Cl4 Cu1 In1 [#10] by GW (G0W0@PBE) → calculated band gap 1.66 eV